We ran HSE on Cs2Hg2I4Br2·H2O [Pc] and found that its calculated bandgap energy is 2.9 eV.